Simulation summary

Crystal	Space group	System	Theory	Result
Tl2Ba2GeSe5	P2_1, #4	-	r2SCAN meta-GGA	calculated band gap 1.57 eV
LiFe2O2(BO3)	Pbam	(101) surface	r2SCAN+U	surface energy 1.00 J/m²